Computed values

CuO [P42/mmc] by MACE-MPA-0 (machine-learned potential) => formation energy -0.72 eV per atom [measured: CuO (tenorite, C2/c): formation enthalpy -157.3 kJ/mol, or -0.8152 eV/atom (298 K)]
trigonal Hf₂ZrCN₂ [#164] by PBE => formation energy -1.55 eV per atom